First-principles data

With r2SCAN on r2SCAN+rVV10 geometries, we obtain for an O atom (bonded to C, and to Si of the surface) of intact adsorbed acetone on dried amorphous SiO2 surface with strained, exposed Si and a free OH density of 1.4 nm⁻² (coverage 0.69 per nm²) (remark: one small patch, and a learned potential made the glass; the surface is metastable, as it has a lower form; at best metastable, as a reacted form is lower) a ground-state Bader charge of O of -1.28 e.